Computed values

GFN1-xTB (tight binding) run on tetragonal ScGa6InN8 (P-42m) finished: volume = 13 Å³/atom
GGA-PBEsol run on trigonal SnSi2Ge3 (P3m1), +1.6% uniaxial strain along [1-100] finished: volume = 24 Å³/atom